With r2SCAN+U shifted to the HSE06 gap, we obtain for perovskite GdCrO<sub>3</sub> a refractive index at 589 nm (along a) of 2.21, a refractive index at 589 nm (along b) of 2.18 and a refractive index at 589 nm (along c) of 2.20.
With r2SCAN+U+rVV10, we obtain for PuVCl<sub>5</sub> in P2<sub>1</sub>/m a magnetic moment of 0.00 μB/atom.
Calculations on V<sub>4</sub>WCr<sub>5</sub> in P4/mmm with r2SCAN meta-GGA yield a resistivity times mean free path along worst axis of 23.8 ×10⁻¹⁶ Ω m².
Calculations on HfCrIr<sub>2</sub> in P4/mmm with r2SCAN + SOC yield a magnetic anisotropy constant of 4.37 MJ/m³ and a magnetic anisotropy energy of 1.7 meV per magnetic atom.
With r2SCAN meta-GGA, we obtain for La<sub>2</sub>ZnSi<sub>2</sub> in P4/mbm a volume of 24.2 Å³/atom.
With r2SCAN meta-GGA, we obtain for the 119Sn Mössbauer parameters of Ca<sub>7</sub>Sn<sub>3</sub>N<sub>2</sub> in Cmmm a mean isomer shift against CaSnO3 or SnO2 of 1.91 mm/s.
With r2SCAN meta-GGA, we obtain for Cs2(AsF6)F2 in C2/m a magnetisation of 0.048 T.
With r2SCAN+rVV10, we obtain for Y<sub>2</sub>SbSe in Pmmn an absorption of a small sphere in water (400 to 700 nm) of 12 μm²/μm³ and an absorption of a small sphere in water (700 to 1350 nm) of 19 μm²/μm³.
With r2SCAN meta-GGA, we obtain for CaCuAl<sub>6</sub> in P4/mmm a mean Bader charge (Ca) of 1.35 e, a mean Bader charge (Cu) of -2.81 e and a mean Bader charge (Al) of 0.24 e.
Calculations on Sr<sub>2</sub>MgGa<sub>3</sub> in Fmmm with r2SCAN meta-GGA yield an electrons per atom (filled shells, Ga 4s) of 1.3, a band centre from the Fermi level (filled shells, Ga 4s) of -6.19 eV, an electrons per atom (filled shells, Ga 4p) of 2.8 and a band centre from the Fermi level (filled shells, Ga 4p) of -1.87 eV.
Calculations on TlPF<sub>6</sub> in R-3 with r2SCAN meta-GGA yield a nearest neighbours (P–F) of 1.62 Å and a nearest neighbours (Tl–F) of 2.99 Å.
With r2SCAN+rVV10, we obtain for La<sub>4</sub>PdPtI<sub>2</sub> in P2/m a nearest neighbours (La–Pt) of 2.91 Å, a nearest neighbours (La–Pd) of 2.94 Å and a nearest neighbours (La–I) of 3.52 Å.